Computed values

## fluorite TiO2 (space group Fm-3m)
GGA-PBEsol results
total-energy difference E − E_Pbcn: 237.3 meV atom⁻¹